Simulation summary

HfV2N2 (space group Immm) by r2SCAN => Θ<sub>D</sub> (elastic) 559.6 K
MgAg<sub>2</sub>SiS<sub>2</sub>Se<sub>2</sub> (space group C2) by PBEsol => Θ<sub>D</sub> (elastic) 225.1 K
CdGe<sub>2</sub> (space group R-3m) by r2SCAN => Θ<sub>D</sub> (elastic) 198.7 K
Ag<sub>6</sub>Co (space group R-3) by PBEsol => Θ<sub>D</sub> (elastic) 256.6 K
MgCdZn<sub>4</sub>Se<sub>6</sub> (space group P3m1) by PBEsol => Θ<sub>D</sub> (elastic) 240.4 K
Pb3S2Se (space group C2/c) by PBEsol => Θ<sub>D</sub> (elastic) 221.3 K
SrLa<sub>2</sub>HfO<sub>6</sub> (space group R-3) by PBEsol => Θ<sub>D</sub> (elastic) 368.9 K
ZnSnS (space group P2<sub>1</sub>/m) by PBEsol => Θ<sub>D</sub> (elastic) 212.9 K